DFT results

* H-terminated Si(111) with an additional 6.9 H per nm², recoil ejection of H from the surface, single trajectory, topmost H bonded to 1 surface Si atom and given 4.243 eV of kinetic energy along the outward normal, 1.15 nm² supercell, T = 0 K: r2SCAN molecular dynamics kinetic energy of the H along the normal (at 1.94 fs) 3.59 eV, kinetic energy of the H along the normal (at 4.16 fs) 2.24 eV, kinetic energy of the H along the normal (at 7.02 fs) 0.99 eV, kinetic energy of the H along the normal (at 11.61 fs) 0.34 eV, kinetic energy of the H along the normal (at 20.76 fs) 0.05 eV